Task: estimate the PET-MAD-S 1.6 (machine-learned potential) result for ordered Ga0.5Al0.5Sb (space group I-42d).
Answer: K0 50 GPa

Q: What does HSE give for TaIrGe (space group F-43m)?
A: The K0 is 221 GPa.

Q: What does rVV10 give for NbHgI4 (space group C2/m)?
A: The K0 is 12 GPa.

Task: estimate the GGA-PBEsol result for HfPtGa (space group P-6m2).
Answer: K0 170 GPa